Computed values

When As replacing Zn (As(Zn)) in wurtzite zinc(II) oxide (P63mc) (in the q = +1 charge state) is calculated with PBEsol (remark: rough, as an atom is too loosely held to be harmonic; rough, as it relaxed to another structure than r2SCAN's; that move may be an artifact of one k-point), the on-site force constant of As (softest direction) is 14.2 eV/Å², the on-site force constant of As (intermediate direction) is 14.5 eV/Å² and the on-site force constant of As (stiffest direction) is 15.0 eV/Å².
When CH3CNHCH3 adsorbed on Ru(10-15) is calculated with rev-vdW-DF2 (remark: this method missed its lab check), the formation energy (against CH4(g), NH3(g) and H2(g)) is 1.43 eV.
When interstitial H in amorphous InGaZnO4 (cooling rate of 270 × 10¹² K/s) is calculated with DD-PBE0 (remark: a learned potential made the glass; not checked against measurements), the standard deviation over samples of the transition level (+1/-1, between each charge's most stable site, counting only the hydride at -1) is 0.13 eV.
When AlN(0001), with three F for every four top Al atoms is calculated with HSE06//r2SCAN+rVV10 (remark: the slab has an unscreened polarization field; a thin slab's edges, which may be those of its other face), the valence band maximum relative to the vacuum level is -9.03 eV.